Simulation summary

AlHI in Immm, keeping the InHI lattice
functional: PBEsol+SOC
computed E_gap: 1.18 eV

Sr2MgO2ClBr in I4mm
functional: DD-PBE0
computed E_gap: 6.50 eV

MgNaAgSnS4 in I-4, uniaxial strain ∥ [001]: +0.8%
functional: HSE06
computed E_gap: 2.59 eV

Zr2CuGe in P4/mmm, keeping the Ti2CuGe lattice
functional: HSE06
computed E_gap: 0.00 eV